Calculated properties

Task: estimate the r²SCAN+rVV10 result for Sr/Zr co-substituted wurtzite GaN with cation-site fractions of 8.33% Sr and 8.33% Zr (zero pressure, one Ga$_{40}$Sr$_{4}$Zr$_{4}$N$_{48}$ SQS).
Answer: V/N$_{cation}$ 24.51 Å3, unit-cell c/a ratio 1.603 and mean dimensionless internal parameter, u 0.3811

Q: What does r²SCAN+rVV10 give for Zn/Hf co-substituted wurtzite Al$_{0.67}$Sc$_{0.33}$N with cation-site fractions of 8.33% Zn and 8.33% Hf (zero pressure, one Al$_{24}$Sc$_{16}$Hf$_{4}$Zn$_{4}$N$_{48}$ SQS)?
A: The V/N$_{cation}$ is 23.90 Å3, the unit-cell c/a ratio is 1.489 and the mean dimensionless internal parameter, u is 0.4041.

Task: estimate the r²SCAN+rVV10 result for polar orthorhombic (Pca21) Hf0.5Zr0.5O2 with Y on 6.25% of the cation sites and compensating vacancies on 1.56% of the O sites ((111) film at -2% biaxial strain, one quasi-random Hf15Zr15Y2O63 cell, uniform polarization reversal with oxygen crossing the cation planes, through Pbcm).
Answer: volume per cation site at the transition state 32.57 Å3 and calculated energy gap (at the transition state) 3.8 eV

Task: estimate the r²SCAN+rVV10 result for polar orthorhombic (Pca21) HfO2 with Sr on 3.12% of the cation sites and compensating vacancies on 1.56% of the O sites ((111) film at +1% biaxial strain, one quasi-random Hf31SrO63 cell, uniform polarization reversal through the tetragonal structure) (remark: the tetragonal structure is distorted).
Answer: volume per cation site at the transition state 33.52 Å3 and calculated energy gap (at the transition state) 4.6 eV

Task: estimate the r²SCAN+rVV10 result for P42/nmc-phase HfO$_{2}$ (tetragonal) (epitaxially strained to the (011) plane of the polar phase at +3% biaxial strain, in its own lowest-energy orientation) (remark: the tetragonal cell is distorted, and is tetragonal only on average).
Answer: V/N$_{cation}$ 34.08 Å3 and average in-plane stress (positive = tensile, negative = compressive) 5.6 GPa

Task: estimate the r²SCAN+rVV10 result for Pb-substituted Pbca Hf$_{0.5}$Zr$_{0.5}$O$_{2}$ (antipolar orthorhombic), Pb/(all cations) = 9.38%, compensating O vacancy site fraction = 4.69% (zero pressure, one Zr$_{15}$Hf$_{14}$Pb$_{3}$O$_{61}$ SQS).
Answer: V/N$_{cation}$ 33.88 Å3

Q: What does r²SCAN+rVV10 give for polar orthorhombic ZrO$_{2}$ (space group Pca2_1) with 6.25% of the cations replaced by Sc and 3.12% of the anions replaced by F (zero external stress, single Zr$_{30}$Sc$_{2}$O$_{62}$F$_{2}$ SQS cell, concerted ferroelectric switching by O migration across the cation layers via Pbcm)?
A: The volume per cation site at the transition state is 33.11 Å3 and the calculated energy gap (at the transition state) is 4.5 eV.

Task: estimate the r²SCAN+rVV10 result for polar orthorhombic (Pca21) ZrO$_{2}$ with Sr on 3.12% of the cation sites and compensating vacancies on 1.56% of the O sites ((111) film with ε$_{xx}$ = ε$_{yy}$ = +1% in the film plane, one Zr$_{31}$SrO$_{63}$ SQS supercell, all polar units switched together via the tetragonal phase).
Answer: volume per cation site at the transition state 34.37 Å3 and calculated energy gap (at the transition state) 4.2 eV